hafnium silicate in F4̄3m, cubic by DFT (PBEsol) → lowest zone-center optical phonon frequency (negative if imaginary) 49.42 cm^-1
AlCu₂RhSc₄ in R3̄m, rhombohedral by PET-OMat-S (machine-learned potential) → lowest zone-center optical phonon frequency (negative if imaginary) 74.75 cm^-1
Sn₅S₂SeTe₂ in R3̄m, rhombohedral by PET-MAD-S 1.6 (machine-learned potential) → lowest zone-center optical phonon frequency (negative if imaginary) -64.94 cm^-1
Al₆Cu₂NiPt in P3m1, trigonal by PET-OMat-S (machine-learned potential) → lowest zone-center optical phonon frequency (negative if imaginary) 76.32 cm^-1
Cu₂Ag₂EuLaGe₄ in C222, orthorhombic by SevenNet-0 (machine-learned potential) → lowest zone-center optical phonon frequency (negative if imaginary) 40.43 cm^-1
Ni12AlSi3 in P4/mmm by DFT (PBEsol) → lowest zone-center optical phonon frequency (negative if imaginary) 94.72 cm^-1
SRO in P6₃/mmc, hexagonal by SevenNet-l3i5 (machine-learned potential) → lowest zone-center optical phonon frequency (negative if imaginary) -151.6 cm^-1
Co₇Ru₅ in P3m1, trigonal by PET-OMat-S (machine-learned potential) → lowest zone-center optical phonon frequency (negative if imaginary) 41.33 cm^-1
monoclinic benzene (C₆H₆) in P2₁/c, monoclinic, under 0.5 GPa pressure by rVV10 → lowest zone-center optical phonon frequency (negative if imaginary) 47.07 cm^-1
Ga4AlN2As3 in Imm2 by DFT (PBEsol) → lowest zone-center optical phonon frequency (negative if imaginary) 56.09 cm^-1
Co₂IrLu₃ in P3̄m1, trigonal by SevenNet-0 (machine-learned potential) → lowest zone-center optical phonon frequency (negative if imaginary) -25.51 cm^-1
Nb2FeIr in P4/mmm by MACE-MPA-0 (machine-learned potential) → lowest zone-center optical phonon frequency (negative if imaginary) 15.17 cm^-1
AgBGe₄N₄ in P4̄3m, cubic by BLYP → lowest zone-center optical phonon frequency (negative if imaginary) -52.64 cm^-1
NaMgSbI6 in P312 by r2SCAN meta-GGA → lowest zone-center optical phonon frequency (negative if imaginary) 30.25 cm^-1
La2Ni4GaAl3 in P-4m2 by HSE06 hybrid DFT → lowest zone-center optical phonon frequency (negative if imaginary) -29.25 cm^-1
C8H16N2O8S2 in P-1, at 4 GPa by rVV10 → lowest zone-center optical phonon frequency (negative if imaginary) 48.06 cm^-1
Al6Si5 in R-3c by MACE-MPA-0 (machine-learned potential) → lowest zone-center optical phonon frequency (negative if imaginary) 65.35 cm^-1
VNb₄C₄ in I4/m, tetragonal by MACE-MPA-0 (machine-learned potential) → lowest zone-center optical phonon frequency (negative if imaginary) 109.4 cm^-1
In₄GaAsP₄ in R3m, rhombohedral by PET-OMat-S (machine-learned potential) → lowest zone-center optical phonon frequency (negative if imaginary) 37.49 cm^-1
Ni₆FeCo₂ in C2/m, monoclinic by MACE-MPA-0 (machine-learned potential) → lowest zone-center optical phonon frequency (negative if imaginary) 127.9 cm^-1
perovskite MgGeO3 in Pnma by MACE-MPA-0+D3(BJ) (machine-learned potential) → lowest zone-center optical phonon frequency (negative if imaginary) -38.26 cm^-1
AuAgCs₂Se₂ in P6̄m2, hexagonal by LDA+SOC → lowest zone-center optical phonon frequency (negative if imaginary) 38.46 cm^-1
Ti3Cu7 in C2/m by MACE-MPA-0 (machine-learned potential) → lowest zone-center optical phonon frequency (negative if imaginary) 27.88 cm^-1
Ti3B2O in C2/m by MACE-MPA-0 (machine-learned potential) → lowest zone-center optical phonon frequency (negative if imaginary) 184.2 cm^-1
Hg₂TlNaSb₂ in P3̄m1, trigonal by DFT (PBEsol) → lowest zone-center optical phonon frequency (negative if imaginary) 30.55 cm^-1
BiCoTa₃ in P2₁/m, monoclinic by DFT (PBEsol) → lowest zone-center optical phonon frequency (negative if imaginary) 52.90 cm^-1
ordered In₀.₂₅Ga₀.₇₅S in R3m, rhombohedral by PET-OMAD-S+D3(BJ) (machine-learned potential) → lowest zone-center optical phonon frequency (negative if imaginary) 26.30 cm^-1
Mn₈Ge in I4/mmm, tetragonal by PET-OMat-S (machine-learned potential) → lowest zone-center optical phonon frequency (negative if imaginary) -65.67 cm^-1
Co2AgNi2Al5 in Amm2 by PET-OMat-S (machine-learned potential) → lowest zone-center optical phonon frequency (negative if imaginary) 45.37 cm^-1
NbSBr₂ in C2, monoclinic by MACE-MPA-0+D3(BJ) (machine-learned potential) → lowest zone-center optical phonon frequency (negative if imaginary) 68.74 cm^-1
InCoGe in P4/nmm, tetragonal by MACE-MPA-0 (machine-learned potential) → lowest zone-center optical phonon frequency (negative if imaginary) 70.09 cm^-1
IrCo₃TaNb in R3m, rhombohedral by MACE-MPA-0 (machine-learned potential) → lowest zone-center optical phonon frequency (negative if imaginary) 47.12 cm^-1